Computed values

Crystal & Symmetry & Case & Method & Result \\
\hline
Th$_{2}$YC & P$\bar{3}$m1, #164 & no spin & DFT-r2SCAN & calculated band gap 0.00 eV \\
Al$_{4}$CuPt & P4/mmm, #123 & - & DFT-r2SCAN & calculated band gap 0.00 eV \\
B3 CaTe & - & - & r²SCAN+rVV10 & total magnetic moment per atom 0.00 Bohr magnetons per atom \\
AgRhC$_{2}$O$_{6}$ & P6$_{3}$/m, #176 & - & DFT-r2SCAN & total magnetic moment per atom 0.00 Bohr magnetons per atom \\
Sn$_{4}$As$_{2}$Te & R$\bar{3}$m, #166 & - & vdW-DF-cx & total magnetic moment per atom 0.00 Bohr magnetons per atom \\
HgAuRa$_{2}$ & Fm$\bar{3}$m, #225 & - & PBEsol with the coupling to phonons & Sommerfeld constant γ 16.72 mJ/(mol K²) \\
Nb$_{2}$TeSeCl$_{2}$ & P3m1, #156 & - & r²SCAN+D4 & calculated band gap 1.03 eV \\
GaSBr & Pnma, #62 & - & r²SCAN+rVV10 & highest Γ-point phonon frequency without LO–TO splitting 367 1/cm; wavenumber of the most intense Raman band 297 1/cm; scattering efficiency S of the strongest band at Raman shifts above 50 cm⁻¹ 574.9 10⁻⁹ per cm and steradian; Raman efficiency summed over all non-longitudinal modes above 50 cm⁻¹ 1909.1 10⁻⁹ per cm and steradian; area of the strongest Raman peak normalized to the total area above 50 cm⁻¹ (LO phonons omitted) 30 % \\